Simulation summary

Task: estimate the r²SCAN result for the (010) surface of BaFeN3 (C2/m) (6.6 Å film) (remark: doubtful).
Answer: density of states within about 0.2 eV of the Fermi level 0.124 states/eV per atom, spin polarisation near the Fermi level 19.72 % and largest spin moment on one atom 1.461 μB

Q: What does HISS give for AgCu9 (C2/m)?
A: The density of states within about 0.2 eV of the Fermi level is 0.210 states/eV per atom.

Q: What does r²SCAN give for the (010) surface of IrRh (Pmmn) (11.4 Å film)?
A: The density of states within about 0.2 eV of the Fermi level is 1.142 states/eV per atom.

Task: estimate the r²SCAN result for Mn₅Si (P4/mmm) (remark: doubtful: it relaxed to a cell whose proportions differ from the given one's by over 8%).
Answer: density of states within about 0.2 eV of the Fermi level 0.682 states/eV per atom, spin polarisation near the Fermi level -40.27 %, elastic constant C11 71.34 GPa, elastic constant C12 117.9 GPa, elastic constant C13 66.37 GPa and elastic constant C33 125.8 GPa

Q: What does HSE06 give for a (001)-oriented surface of CoTi₂S₄ (C2/m) (t_film = 10.2 Å)?
A: The density of states within about 0.2 eV of the Fermi level is 0.368 states/eV per atom.

Q: What does r²SCAN+rVV10 give for a (100)-oriented surface of BaCoSi₂ (Pmmn) (t_film = 9.7 Å)?
A: The density of states within about 0.2 eV of the Fermi level is 0.706 states/eV per atom.

Task: estimate the sX-LDA result for RuPtP (F4̄3m).
Answer: density of states within about 0.2 eV of the Fermi level 0.277 states/eV per atom and mean Fermi velocity 10.31 10⁵ m/s

Task: estimate the vdW-DF-cx result for a (100)-oriented surface of Sr₂O₅I (C2) (t_film = 13.6 Å) (remark: doubtful: the cells may differ in a second way, such as a distortion that only some of them made, so their differences needn't come from the stated change).
Answer: density of states within about 0.2 eV of the Fermi level 0.418 states/eV per atom

Task: estimate the HISS result for a (010)-oriented surface of NbMo₄ (Fmmm) (t_film = 4.5 Å).
Answer: density of states within about 0.2 eV of the Fermi level 0.790 states/eV per atom

Q: What does r²SCAN+rVV10 give for LaPtAuAl5 (Imm2)?
A: The density of states within about 0.2 eV of the Fermi level is 0.279 states/eV per atom.

Q: What does HSEsol give for a (001)-oriented surface of Nb₃WMo₈ (Immm) (t_film = 9.5 Å)?
A: The density of states within about 0.2 eV of the Fermi level is 0.570 states/eV per atom.

Q: What does HSE06 give for Rh₅Cu (C2/m)?
A: The density of states within about 0.2 eV of the Fermi level is 0.988 states/eV per atom.

Task: estimate the r²SCAN result for Nb₃W₄Mo (P4mm).
Answer: density of states within about 0.2 eV of the Fermi level 0.528 states/eV per atom

Q: What does r²SCAN give for a (001)-oriented surface of Pt₅Pd₄ (Immm) (t_film = 5.8 Å)?
A: The density of states within about 0.2 eV of the Fermi level is 1.935 states/eV per atom.

Q: What does HISS give for a (110)-oriented surface of Sc₂Cu₂Sn (Cmmm) (t_film = 7.9 Å)?
A: The density of states within about 0.2 eV of the Fermi level is 0.522 states/eV per atom.

Q: What does r²SCAN+SOC give for a (001)-oriented surface of V₄W₃ (I4/mmm) (t_film = 10.6 Å)?
A: The density of states within about 0.2 eV of the Fermi level is 1.091 states/eV per atom.

Task: estimate the r²SCAN result for SnGe₂ (C2/m).
Answer: density of states within about 0.2 eV of the Fermi level 0.020 states/eV per atom

Task: estimate the PBEsol result for a (112̄0)-oriented surface of Ba₂Pt₆SiAs (R3̄m) (t_film = 10.0 Å).
Answer: density of states within about 0.2 eV of the Fermi level 0.401 states/eV per atom

Task: estimate the PBEsol result for the (110) surface of Ti5Zn4Al (P4/mmm) (7.9 Å film).
Answer: density of states within about 0.2 eV of the Fermi level 1.129 states/eV per atom, spin polarisation near the Fermi level -1.46 % and largest spin moment on one atom 0.942 μB

Q: What does r²SCAN+SOC give for a (100)-oriented surface of Rh₂Pt (I4/mmm) (t_film = 6.8 Å)?
A: The density of states within about 0.2 eV of the Fermi level is 1.684 states/eV per atom.

Q: What does HISS give for a 2D sheet of CoPt₃Se₈ (R3̄m) (2 layers thick)?
A: The density of states within about 0.2 eV of the Fermi level is 0.219 states/eV per atom.

Task: estimate the HSE06 result for a (110)-oriented surface of Nb₂VMo (Fm3̄m) (t_film = 4.5 Å).
Answer: density of states within about 0.2 eV of the Fermi level 1.272 states/eV per atom

Task: estimate the PBEsol result for a (001)-oriented surface of SrPdIn (Pnma) (t_film = 12.7 Å).
Answer: density of states within about 0.2 eV of the Fermi level 0.616 states/eV per atom

Q: What does HSE06 give for a (101̄0)-oriented surface of MnNiSn (P6₃/mmc) (t_film = 11.2 Å)?
A: The density of states within about 0.2 eV of the Fermi level is 0.273 states/eV per atom, the spin polarisation near the Fermi level is -17.74 % and the largest spin moment on one atom is 4.346 μB.

Q: What does HSE06 give for a (110)-oriented surface of Mg₄NbRh₅ (P4/mmm) (t_film = 8.8 Å)?
A: The density of states within about 0.2 eV of the Fermi level is 0.367 states/eV per atom.

Q: What does PBEsol give for a (10-10) film of SrLa2Cu6 (about 13 Å thick ({11-20} on the underlying hexagonal axes), with Ag for the outermost Cu)?
A: The density of states within about 0.2 eV of the Fermi level is 0.738 states/eV per atom.

Q: What does PBEsol give for the (100) surface of MgY2S3 (I4/mmm) (7.6 Å film) (remark: doubtful)?
A: The density of states within about 0.2 eV of the Fermi level is 0.402 states/eV per atom.

Q: What does PBEsol give for a (112̄0)-oriented surface of Y₃Sb₂Se (P3̄m1) (t_film = 4.2 Å)?
A: The density of states within about 0.2 eV of the Fermi level is 0.517 states/eV per atom.

Task: estimate the HSE06 result for the (100) surface of Sc5SnTe5 (C2/m) (18.4 Å film).
Answer: density of states within about 0.2 eV of the Fermi level 0.337 states/eV per atom

Task: estimate the PBEsol result for a (11-20) film of VO (about 9 Å thick, with S for the outermost O).
Answer: density of states within about 0.2 eV of the Fermi level 0.731 states/eV per atom

Q: What does LDA give for HfTiMo₂N₄ (C2/m)?
A: The density of states within about 0.2 eV of the Fermi level is 0.429 states/eV per atom.

Task: estimate the PBEsol result for NiPtBi2 (P-3m1).
Answer: density of states within about 0.2 eV of the Fermi level 0.543 states/eV per atom and mean Fermi velocity 7.436 10⁵ m/s